Calculated properties

Crystal; Space group; System; Theory; Remark; Result
aqueous SiF3-CH(SiH3)2 + H2O reaction (Si–C cleavage, cluster model of SiC or SiCO); -; model with 3 extra explicit waters, reacting associatively in pure water; PBE0-D3(BJ)/SMD//B3LYP-D4; this method missed its lab check; "effective activation Gibbs energy at 25 °C (maximum rise above the lowest preceding minimum, reactants included) 142.5 kJ/mol; per-bond log10 TST rate (rate in s⁻¹) in water alone at T = 25 °C -12.2"
Zr(NEtMe)4 adsorbed on Si(100)-(2×1), with one H on each dimer atom; -; molecularly adsorbed at 0.42 per nm²; HSE06-D3//r2SCAN+rVV10; not checked against measurements; electronic adsorption energy ΔE_ads, exothermic negative -0.86 eV
gas-phase reaction MoCl5 → MoCl4 + Cl; -; -; r2SCAN-D4//PBE0-D3(BJ); -; bond dissociation enthalpy at 298 K 204.3 kJ/mol
amorphous oxide with a metal composition of In:Ga:Zn = 1:3:2; -; "O atom (bonded to 1 In and 2 Ga; 3.39 Å from the defect) at an O vacancy (charge 0; the missing O was bonded to 3 Ga; nearest metals Ga at 1.4 Å, Ga at 1.7 Å, Ga at 1.9 Å, Zn at 3.5 Å and Zn at 3.5 Å)"; DFT-r2SCAN; "such values missed their lab check; a learned potential made the glass; the sign means little, as η is near 1"; "¹⁷O QCC (C_Q) -3.54 MHz; η (EFG) 0.98"
sinoite (Si2ON2); -; Ta-for-Si substitution (Ta_Si); G₀W₀@r2SCAN + r2SCAN relaxation energies; "spin-orbit coupling matters here, and is left out; less sure for a partly filled d or f shell; the host's gap may be too narrow; not converged with the cell's size; not checked against measurements"; donor level (+1/0) above Ev 4.28 eV
Ce-doped polar orthorhombic HfO2 (Pca2₁) with Ce on 6.25% of cation sites; -; (111) film, -3% biaxial strain, Hf30Ce2O64 SQS cell, homogeneous polarization switching via Pbcm with O crossing the cation planes; r2SCAN+rVV10; not checked against measurements; "energy barrier for polarization reversal 132.5 meV per formula unit; energy offset of the reversed-polarization state from the starting state, without dopant migration 8.8 meV per formula unit; half of the polarisation reversal 2P_s along the c-axis 66.7 μC cm⁻²; spontaneous polarization Ps perpendicular to the film plane 40.3 μC cm⁻²"
the gas-phase reaction (CH3)2NNH2 → CH3NNH2 + CH3; -; -; a collision-limit estimate on CCSD(T)//PBE0-D3(BJ) with Lindemann falloff; not checked against measurements; log10 of an upper bound on the rate constant in s⁻¹ at 300 °C, in 100 Pa of N2 -5.6
clean W(110); -; one impact of a neutral 25 eV F atom, θ = 0° from the surface normal, impact parameter b = 0.87 Å (W, top layer) and 0.84 Å (W, depth 2.1 Å), T_slab = 0 K, depth = 0 at the topmost host atom, negative above; r2SCAN molecular dynamics; one trajectory, not a mean; "total kinetic energy of the slab atoms after 97.2 fs 2.24 eV; total kinetic energy of the slab atoms after 139.2 fs 2.76 eV"
amorphous Si3N4, surface groups: 4.3 NH2/nm² + 4.3 NH/nm²; -; "reaction RuO4 → RuO4* (in which the surface's Si-N bond parts) at a full inhibitor layer of butylamine (bound by BuNH2 → C4H11N*; 1.7 per nm²), less one molecule per cell,, in-plane cell area 1.16 nm²"; r2SCAN+rVV10; "not checked against measurements; a lower path may exist; from a constrained structure, not a true saddle; its edge-sharing tetrahedra may be unusually reactive; one patch of a glass that a learned potential made; the slab has a lower form"; "transition-state energy relative to the separated reactants 1.53 eV; ETS(inhibited) − ETS(uninhibited), each at its best site 1.13 eV"
pristine (010) surface of MnP-type PtSi; -; surface area per cell: 134 Å²; LAK + Boltzmann transport; the same calculation in r2SCAN missed its lab check on pure metals; "diffuse scattering fraction 1 - p (0 for specular scattering) 0.319; (ρ_film − ρ0)·t/2 for a thick film with two identical surfaces, averaged over current directions 9.13 μΩ cm nm; Δρ·d per surface, thick-film limit, I ∥ [100] 11.54 μΩ cm nm; Δρ·d per surface, thick-film limit, I ∥ [001] 6.72 μΩ cm nm; diffuse scattering fraction 1 - p before relaxation (0 for specular scattering) 0.304; resistivity size-effect coefficient per surface, Δρ × t, thick-film limit, diffuse limit (p = 0) 28.65 μΩ cm nm"
low-density a-InGaZnO4 model with ρ = 4.75 g·cm⁻³; -; O atom (bonded to 1 In, 1 Ga and 2 Zn at 1.88 to 2.42 Å), defect-free, melt-quenched sample 2; DFT-r2SCAN; "such values missed their lab check; a learned potential made the glass"; "¹⁷O QCC (C_Q) 2.66 MHz; η (EFG) 0.74"
TaC; Fm-3m; vacancy-mediated migration of Ti, replacing tantalum, with a tantalum-site vacancy as its partner; optB86b-vdW on r2SCAN geometries; not checked against measurements; impurity–vacancy binding energy (positive if attractive) -0.09 eV